Simulation summary

benzotriazole adsorbed on Ir(111), with a quarter layer of O in fcc hollows (2×2), coverage 0.98 per nm², intact by vdW-DF2 (remark: not checked against measurements) => adsorption energy (negative if bound) -1.23 eV
Al(CH₃)₃ adsorbed on CH₃-precovered Rh(111) with 7.0 CH₃ per nm², periodic surface cell of 1.01 square nanometres by r²SCAN+rVV10//rev-vdW-DF2 (remark: the same calculation in rev-vdW-DF2 missed its lab check on clean surfaces; the slab's lower magnetic state isn't used) => adsorption energy E_ads (negative = bound) -0.50 eV